According to hybrid DFT (HSE06), an O vacancy with one H 3.0 Å away (charge 0; as H on metal; the missing O was bonded to 3 Ga; the metals nearest to the vacant site are Ga at 1.2 Å, Ga at 1.8 Å, Ga at 2.5 Å, Ga at 3.1 Å and Ga at 3.2 Å) in glassy Ga2O3 (remark: not checked against measurements; a learned potential made the glass) has an energy of charge state q minus the mean energy of states q−1 and q+1 (q is never stable when positive) of 0.51 eV.